With PBEsol-1/2, we obtain for InSc2Ba3LiAs2O5 [I-4m2] an excess of the least direct gap over the band gap in PBEsol-1/2 of 0.00 eV.

With PBEsol-1/2, we obtain for zinc-blende ZnTe an excess of the least direct gap over the band gap in PBEsol-1/2 of 0.00 eV.